DFT results

[DFT (r2SCAN)] monoclinic ZnSiAsP (Cc): mean phonon frequency (Zn) = 154 cm-1, mean phonon frequency (Si) = 350 cm-1, mean phonon frequency (As) = 187 cm-1, mean phonon frequency (P) = 314 cm-1
[r²SCAN+U] monoclinic indium gallium chromium fluoride (InGaCrF6) (C2): mean phonon frequency (In) = 56 cm-1, mean phonon frequency (Ga) = 247 cm-1, mean phonon frequency (Cr) = 226 cm-1, mean phonon frequency (F) = 282 cm-1
[r²SCAN+rVV10] rhombohedral indium telluride (InTe) (R3m): mean phonon frequency (In) = 112 cm-1, mean phonon frequency (Te) = 102 cm-1
[DFT (r2SCAN)] hexagonal RbGe3TaO9 (P-6c2): mean phonon frequency (Rb) = 68 cm-1, mean phonon frequency (Ge) = 304 cm-1, mean phonon frequency (Ta) = 179 cm-1, mean phonon frequency (O) = 470 cm-1
[DFT (r2SCAN)] orthorhombic magnesium tin silicide (Mg6Sn2Si) (Immm): mean phonon frequency = 186 cm-1, Debye temperature of the mean phonon frequency = 357 K, widest phonon gap = 0 cm-1, zero point energy = 34.6 meV/atom, isochoric specific heat at 298 K = 0.507 J/(g K)
[r²SCAN+U] monoclinic NiTi2O10P2 (P2_1/c): mean phonon frequency (Ni) = 222 cm-1, mean phonon frequency (Ti) = 340 cm-1, mean phonon frequency (P) = 650 cm-1, mean phonon frequency (O) = 505 cm-1
[DFT (r2SCAN)] cubic tantalum chromium nitride (Ta3Cr3N) (Fd-3m): mean phonon frequency (Ta) = 144 cm-1, mean phonon frequency (Cr) = 242 cm-1, mean phonon frequency (N) = 561 cm-1
[r²SCAN+rVV10] triclinic barium hafnium selenide (BaHfSe3) (P-1): mean phonon frequency (Ba) = 61 cm-1, mean phonon frequency (Hf) = 103 cm-1, mean phonon frequency (Se) = 134 cm-1
[r²SCAN+U] monoclinic lithium chromium fluoride (Li2CrF6) (P2_1/c): mean phonon frequency (Li) = 332 cm-1, mean phonon frequency (Cr) = 381 cm-1, mean phonon frequency (F) = 317 cm-1
[r²SCAN+rVV10] tetragonal SiTe2 (I-42d): mean phonon frequency (Si) = 320 cm-1, mean phonon frequency (Te) = 96 cm-1
[r²SCAN+rVV10] monoclinic ZnBa2GeO (P2_1/m): mean phonon frequency (Ba) = 84 cm-1, mean phonon frequency (Zn) = 153 cm-1, mean phonon frequency (Ge) = 132 cm-1, mean phonon frequency (O) = 246 cm-1
[r²SCAN+U] triclinic iron indium tin oxide (Fe2InSnO6) (P1): mean phonon frequency (Fe) = 227 cm-1, mean phonon frequency (In) = 170 cm-1, mean phonon frequency (Sn) = 204 cm-1, mean phonon frequency (O) = 431 cm-1
[r²SCAN+U] tetragonal strontium lanthanum cobalt oxide (SrLaCoO4) (I4mm): mean phonon frequency (Sr) = 156 cm-1, mean phonon frequency (La) = 144 cm-1, mean phonon frequency (Co) = 322 cm-1, mean phonon frequency (O) = 389 cm-1
[r²SCAN+U] orthorhombic strontium calcium chromium fluoride (SrCaCrF7) (Pnma): mean phonon frequency (Sr) = 141 cm-1, mean phonon frequency (Ca) = 227 cm-1, mean phonon frequency (Cr) = 348 cm-1, mean phonon frequency (F) = 286 cm-1
[DFT (r2SCAN)] GaVO4 (Cmcm): mean phonon frequency (Ga) = 217 cm-1, mean phonon frequency (V) = 424 cm-1, mean phonon frequency (O) = 467 cm-1
[DFT (r2SCAN)] SrMnSn (P4/nmm): mean phonon frequency = 119 cm-1, Debye temperature of the mean phonon frequency = 228 K, widest phonon gap = 11 cm-1, zero point energy = 22.1 meV/atom, isochoric specific heat at 298 K = 0.278 J/(g K)